| crystal | space group | case | functional | result | lab value |
|---|---|---|---|---|---|
| ordered Ta₀.₆₂₅Nb₀.₃₇₅ | P4/mmm | (210) face | r²SCAN | surface formation energy 2.6 J/m² | - |
| CrOCl | Pmmn | - | r2SCAN+rVV10 | formation energy -2.1 eV/atom | formation enthalpy = -139 kcal/mol |